First-principles data

crystal; case; functional; remark; Arrhenius activation energy of molecular desorption (250 °C) [eV]; log10 of the rate constant of molecular desorption in s⁻¹ (150 °C); log10 of the rate constant of molecular desorption in s⁻¹ (250 °C); log10 of the rate constant of molecular desorption in s⁻¹ (350 °C)
amorphous SiO2 with 4.1 OH per nm²; "(cyclopentadienyl)tris(dimethylamido)hafnium adsorbed on a full inhibitor layer of pivalic acid (bound by tBuCOOH + OH* → C5H9O2* + H2O; 2.8 per nm²), less one molecule per cell,, 1.45 nm² cell"; transition-state theory on rev-vdW-DF2//r2SCAN+rVV10; "not checked against measurements; one patch of a glass that a learned potential made; the slab has a lower form; with estimated vibrations"; 0.81; 9.5; 11.4; 12.6
clean W(110) surface; "(cyclopentadienyl)tris(dimethylamido)hafnium adsorbed on a full inhibitor layer of C6H6 (bound by C6H6 → C6H5* + ½ H2; 2.7 per nm²), less one molecule per cell,, 1.48 nm² surface unit cell"; transition-state theory on rev-vdW-DF2//r2SCAN+rVV10; "not checked against measurements; with estimated vibrations"; 1.86; 1.9; 6.1; 9.0